First-principles data

r²SCAN+rVV10 run on AlMe2(OiPr) adsorbed on bare Cu(111), 0.67 intact molecules per nm² finished: d_min(Al_ads-Cu_surf) = 2.65 angstrom, d_min(O_ads-Cu_surf) = 2.01 angstrom, largest change in Al–O bond distance upon adsorption = 0.101 angstrom, largest change in Al–C bond distance upon adsorption = 0.034 angstrom, largest change in C–O bond distance upon adsorption = 0.019 angstrom